| formula | symmetry | system | theory | remark | result |
|---|---|---|---|---|---|
| TaWGe2Si2 | Amm2, no. 38 | - | PBEsol | - | mean density of states in a window of roughly ±0.2 eV centred on E_F 0.258 states/eV per atom |
| In2TeSe | R3m | sheet, 2 layers | r2SCAN+D3(BJ) | doubtful | conduction band minimum below the vacuum level 4.64 eV |
| TiTaSi4 | C2 | Al substituting for Si (site 1 of 4), 1 in 20 | SevenNet-l3i5 (machine-learned potential) | - | substitution energy 0.03 eV |
| YIn2GaN4 | Cm, no. 8 | (010) surface plane, 8.9 Å film | HSE06@PBE | - | computed smallest valence-to-conduction band gap at the same k-point 1.569 eV |